Simulation summary

Zn₃Au₄Pd₂Mg₃ (Imm2) by DFT (r2SCAN) → transverse acoustic velocity v_T in polycrystalline form 1.526 km/s, Θ_D (elastic) 204.8 K
TaWN (P31m), neutral N vacancy (site 1 of 2), 27-atom cell by optB88-vdW → DOS near E_F (about ±0.4 eV) 0.503 states/eV per atom
Ga₂Ti₆P (P6̄2m), Zr substituting for Ti (12-fold site), 1 in 18 by MACE-MPA-0 (machine-learned potential) → substitution energy 0.41 eV
Al4NAs3 (C2), neutral As vacancy (site 2 of 2), 48-atom cell, from the pure elements by PET-OMAD-S (machine-learned potential) → energy of formation 1.15 eV
PtSSe (Pm), 2D form, 1 layer by r2SCAN+SOC (remark: doubtful: it includes the strain energy of another functional's geometry) → ΔH_f -0.44 eV per atom
HfAsP (P4/nmm), vanadium substituting for Hf, 1 in 8 by hybrid DFT (HSE06) → substitution energy 1.77 eV
dhcp Al, neutral Al vacancy (site 2 of 2), 36-atom cell, from the pure elements by DFT (r2SCAN) → energy of formation 0.83 eV
LaBiTe (Pnma), Zr substituting for La, 1 in 8 by DFT (PBEsol) → substitution energy 2.58 eV
V₂La₃N₆ (101) (I4/mmm), 7.6 Å film by r2SCAN+SOC → DOS near E_F (about ±0.2 eV) 0.239 states/eV per atom
AlZn₃Sr₂ (P6̄m2) by AM05 → average volume per atom 24.4 Å³/atom
YScInN3 (Imm2), neutral In vacancy, 30-atom cell by DFT-LDA (remark: doubtful: the moment doesn't fit the electron count, so bands are partly filled on this k-mesh) → cell spin magnetic moment 0.793 μB, maximum local spin moment 0.079 μB
SnPd₇P₂Te₂ (I4/mmm) by DFT (PBEsol) → DOS near E_F (about ±0.4 eV) 0.380 states/eV per atom, G_VRH 44.13 GPa, VRH Young's modulus 118.8 GPa, second-order elastic constant C11 183.5 GPa, second-order elastic constant C12 126.5 GPa, second-order elastic constant C13 84.99 GPa
Pb5Sn2Se7 (C2/m), (001) surface, 9.5 Å film by MS0 → valence band maximum below the vacuum level 4.57 eV
RuIr (Pmma), (001) surface, 9.4 Å film by r2SCAN+rVV10 → DOS near E_F (about ±0.2 eV) 1.471 states/eV per atom
AgPbAsS3 (P21/c), (001) surface, 10.8 Å film by HSE12 → electron affinity χ 3.41 eV
MgCu2In, (110) film, about 11 Å thick, with Zn for the outermost Cu by hybrid DFT (HSE06) → calculated E_g 0.00 eV
fluorite-type CoSi2 (Fm-3m), Cd substituting for Si, 12.5% Cd by v2-sregTM → DOS near E_F (about ±0.4 eV) 0.462 states/eV per atom
HfTi2In (P4/mmm) by DFT (r2SCAN) → calculated E_g 0.00 eV
AgYSe₂ (001) (P4̄2₁m), 12.8 Å film by hybrid DFT (HSE06) → valence band maximum below the vacuum level 5.78 eV
Ca2Pt4CuGe3 (P-4m2), neutral Pt vacancy (site 2 of 3), 30-atom cell by DFT (PBEsol) → DOS near E_F (about ±0.4 eV) 0.439 states/eV per atom
Ag₆AsPO₆ (R3) by WC → ΔH_f -0.67 eV per atom
RhSbSe₄ (C2/m), 2D form, 2 layers by HSE06+D3 → calculated lowest direct bandgap 1.565 eV
SnIn₂SrO₆, (112̄0) thin film, about 11 Å thick (on the ordered crystal's own axes) by DFT (r2SCAN) → electron affinity χ 4.38 eV
Cu₄AgTi₃ (Pmm2), neutral vacancy on the Ti sublattice (next to 2 Ag, 7 Cu and 3 Ti), 32-atom cell, from the pure elements by DFT (PBEsol) → energy of formation 1.72 eV